Simulation summary

Task: estimate the r2SCAN result for cleavage through a sheet of Sn on Si sites in the (111) plane of CoSi2 (space group Fm-3m) (fluorite-type structure, 2.05 Sn per nm² or 1 per 4 primitive cells of the plane, neutral cell, cut between atomic planes 1.53 Å apart, with Si outermost on both sides) (remark: not checked against measurements).
Answer: change in rigid work of separation per Sn atom relative to the pure crystal -1.27 eV, maximum traction under rigid separation 26.6 GPa and relative change in maximum cleavage stress compared with the pristine crystal -13.4 %